DFT results

compound & symmetry & method & CIELAB lightness L* & CIE a* & CIE b* & CIELAB chroma C* \\
\hline
Ti & Ibam & r²SCAN & 82 & 1 & 2 & 2 \\
TiIrGa & P-62m & r²SCAN & 80 & -2 & 2 & 3 \\
Li$_2$MgPd$_2$In$_2$ & R$\bar{3}$m, no. 166 & r²SCAN & 86 & -2 & 29 & 29 \\
VCrIrPt & Pmmm, no. 47 & r²SCAN & 82 & 0.00 & -3 & 3 \\
ScMg$_3$Pd$_3$ & R3m, no. 160 & r²SCAN & 84 & 2 & 11 & 11 \\
Ca$_2$Pd$_4$ZnGe$_3$ & P$\bar{4}$m2, no. 115 & r²SCAN & 84 & -2 & 8 & 8 \\
Ce$_3$Ni$_6$Si$_2$ & Im$\bar{3}$m, no. 229 & r²SCAN & 80 & 3 & 1 & 3 \\
Sc$_4$Ag$_3$In$_2$ & C2/m, no. 12 & r²SCAN & 77 & 0.00 & 5 & 5 \\
Y5RhAg4 & P4/mmm & r²SCAN & 70 & 6 & 6 & 9 \\
NbPd$_4$Pt$_4$ & I4/mmm, no. 139 & r²SCAN & 84 & 0.00 & -2 & 2 \\
YCuGa$_6$ & P4/mmm, no. 123 & r²SCAN & 83 & 0.00 & -2 & 2 \\
HfNi$_2$Si$_3$ & I4/mmm, no. 139 & r²SCAN & 77 & 0.00 & 4 & 4 \\
YRh$_2$B$_2$ & Fddd, no. 70 & r²SCAN & 71 & 0.00 & -5 & 5 \\
Hf$_5$Zr$_2$N$_2$ & C2/m, no. 12 & r²SCAN & 78 & 0.00 & 5 & 5 \\
Sc$_3$Pd$_2$Au$_2$ & C2/m, no. 12 & r²SCAN & 71 & 5 & 1 & 5 \\
ScNi$_2$Cu$_4$ & I4/mmm, no. 139 & r²SCAN & 80 & 3 & 4 & 5 \\
Sc$_6$C$_2$O$_3$N & C2/m, no. 12 & r²SCAN & 57 & -5 & -6 & 8 \\
Mg6Zn2In & Immm & r²SCAN & 93 & 0.00 & 0.00 & 0.00 \\
CaZn$_3$ & Pnma, no. 62 & r²SCAN & 83 & 3 & 0.00 & 3 \\
BaSr$_2$Ag$_3$ & P4/mmm, no. 123 & r²SCAN & 70 & 1 & -13 & 13 \\
LaMg$_8$ & I4/mmm, no. 139 & r²SCAN & 91 & -3 & 4 & 5 \\
MnFeB2 & Pmn21 & r²SCAN & 78 & 1 & 6 & 6 \\
RhIn$_5$ & Pmma, no. 51 & r²SCAN & 87 & 1 & 2 & 2 \\
Cu2P & Fm-3m & r²SCAN & 69 & 52 & 36 & 63 \\
MnCuAl$_2$ & P4/mmm, no. 123 & r²SCAN & 81 & 0.00 & -2 & 2 \\
Y2TaIr4Ge3 & P-4m2 & r²SCAN & 71 & 2 & -2 & 2 \\
Zr2RhPd & Amm2 & r²SCAN & 77 & 4 & 1 & 4 \\
ZrPdAgAl & F$\bar{4}$3m, no. 216 & r²SCAN & 71 & -3 & 7 & 8 \\
SrPdGa$_2$Si & Imm2, no. 44 & r²SCAN & 76 & 0.00 & -3 & 3 \\
ScRhZn & P$\bar{6}$2m, no. 189 & r²SCAN & 74 & 0.00 & -7 & 7 \\
Tl$_4$Se$_2$S & Cmcm, no. 63 & r2SCAN+rVV10 & 63 & 2 & 1 & 2 \\
Ca2RhZn3 & P63/mmc & r²SCAN & 82 & -1 & 2 & 2 \\